PBEsol on HSE06 geometries gives substitutional nitrogen on the arsenic site next to the gallium vacancy in GaAs (charge -2, spin 1/2, about C1 symmetry, nucleus: As with 4 Ga at 2.45 to 2.50 Å, 4.16 Å from the atom with the most spin) a quadrupole coupling eQVzz/h of ⁷⁵As of 11.9 MHz and a net spin on the atom (in its Voronoi cell) of 0.039 electrons.
PBEsol on HSE06 geometries predicts that As on Si's site next to Mg on Si's site in alpha-quartz SiO2 (P3221) (charge 0, spin 1/2, about C1 symmetry, nucleus: As with 4 O at 1.62 to 1.70 Å, part of the defect, 4.19 Å from the atom with the most spin) (remark: HSE06, which gave the structure, may spread the hole too far) has a quadrupole coupling eQVzz/h of ⁷⁵As of -80.0 MHz and a net spin on the atom (in its Voronoi cell) of 0.000 electrons.